Within r2SCAN+rVV10, I4/mcm Ta2Si(101) on Ama2 Sr2SnS4(010) (remark: this method failed a lab check: work of separation) is found to have a separation work of 1.77 J/m2.
Within r2SCAN+rVV10, Pm-3m CoAl(100) on Fddd TiGe2(111) is found to have a separation work of 4.55 J/m2, a minimum distance across the interface d_min of 2.24 angstrom and a CPD of -0.217 eV.
Within r2SCAN with HSE06 band edges, HfGe2 on AlAs(001) (remark: this method failed a lab check: a barrier's change between two contacts on one III–V crystal; this method failed a lab check: a barrier's change between two nitrides or other such compounds on Si or Ge) is found to have an n-type barrier height of 0.941 eV and a p-type barrier height of 1.05 eV.
Within r2SCAN+rVV10, LiTl(110) on top of Ru(10-11), lattice match 4 is found to have a separation work of 2.70 J/m2, a minimum distance across the interface d_min of 2.60 angstrom and a CPD of -1.24 eV.
Sn(101) on top of P(010) was studied in r2SCAN+rVV10 (remark: this method failed a lab check: work of separation), where its separation work equals 0.505 J/m2.
LiPb(11-20) on top of Ru(0001) was studied in r2SCAN+rVV10, where its separation work equals 2.52 J/m2, its minimum distance across the interface d_min equals 2.65 angstrom and its CPD equals -1.28 eV.
MoP(10-10) on top of ScAlN2(010) [wurtzite (10-10)] was studied in r2SCAN+rVV10, where its minimum distance across the interface d_min equals 1.80 angstrom and its interface dipole equals 4.08 eV.
rhombohedral MoS2(0001) with a NbAs2(20-1) overlayer, lattice match 2 was studied in r2SCAN+rVV10 with HSE06 band edges (remark: this method failed a lab check: a barrier's change between two metals on one substrate), where its n-type barrier height equals 0.774 eV and its p-type barrier height equals 0.637 eV.
P42/mnm MgF2(110) on I222 Ag2BaSnS4(001) was studied in r2SCAN+rVV10, where its separation work equals 0.358 J/m2, its minimum distance across the interface d_min equals 2.26 angstrom and its interface dipole equals 0.181 eV.
SrWO4(101) deposited on SrCaSn(101) was studied in r2SCAN+rVV10 with HSE06 band edges, where its VBM of the film relative to the substrate equals -5.03 eV and its CBM of the film relative to the substrate equals 0.299 eV.
Cu2HgSiTe4(110) on top of SrF2(111) was studied in r2SCAN+rVV10, where its separation work equals 0.228 J/m2, its minimum distance across the interface d_min equals 2.02 angstrom and its interface dipole equals 0.924 eV.
Within r2SCAN+rVV10, Fm-3m HfN(100) on P-4m2 AlGaAs2(112) [zincblende (110)] is found to have a minimum distance across the interface d_min of 2.65 angstrom and an interface dipole of -2.88 eV.
P-6m2 WC(10-10) on Pm-3m SrTiO3(110) was studied in r2SCAN+rVV10, where its minimum distance across the interface d_min equals 1.41 angstrom and its interface dipole equals 1.56 eV.
Pnma YF3(101) on Fm-3m HgF2(111) was studied in r2SCAN+rVV10 with HSE06 band edges, where its VBM of the film relative to the substrate equals -1.70 eV and its CBM of the film relative to the substrate equals 6.13 eV.
Within r2SCAN+rVV10, BaSiN2(010) on top of ZnAs(010) is found to have a separation work of 0.507 J/m2, a minimum distance across the interface d_min of 3.42 angstrom and an interface dipole of -2.12 eV.
Within r2SCAN+rVV10 with HSE06 band edges, Fm-3m Ni(111) on R-3c CaCO3(0001) (remark: this method failed a lab check: a barrier's change between two metals on one substrate) is found to have an n-type barrier height of 3.85 eV and a p-type barrier height of 3.29 eV.
Within r2SCAN+rVV10, As2S3(010) on top of CuInSe2(110) is found to have a separation work of 0.336 J/m2, a minimum distance across the interface d_min of 2.36 angstrom and an interface dipole of -0.467 eV.
TaNiSi (Pnma) was studied in DFT-r2SCAN, where its work of adhesion at the interface with Ni(001) calculated with the r2SCAN functional equals 4.73 J/m2.
Within r2SCAN+rVV10, CdTe(100) on top of CaO(100) is found to have a separation work of 0.578 J/m2, a minimum distance across the interface d_min of 2.26 angstrom and an interface dipole of 1.68 eV.
TaP(103) on top of NbP(103) was studied in r2SCAN+rVV10, where its separation work equals 2.68 J/m2, its minimum distance across the interface d_min equals 2.54 angstrom and its CPD equals -0.0182 eV.
CoAl(110) on Ti-ended Ti2AlC(0001) (211 MAX structure) was studied in r2SCAN+rVV10, where its ideal work of separation (W_sep) equals 4.74 J/m2, its adhesion energy W_ad (capped at twice the metal's surface energy) equals 4.74 J/m2, its equilibrium wetting angle θ_eq equals 39.4 deg and its interlayer distance at the interface equals 2.28 angstrom.
Within r2SCAN+rVV10, NiO(100) on top of SrBi2O4(100) is found to have a separation work of 0.595 J/m2, a minimum distance across the interface d_min of 2.28 angstrom and an interface dipole of 0.897 eV.
Within r2SCAN+rVV10 with HSE06 band edges, R-3m RbSmSe2(10-11) on Pna21 ZnGeN2(100) (remark: 4f levels left out) is found to have a VBM of the film relative to the substrate of 1.15 eV and a CBM of the film relative to the substrate of 0.393 eV.
YRh3Si2 (Imma) was studied in DFT-r2SCAN, where its bulk modulus equals 188 GPa.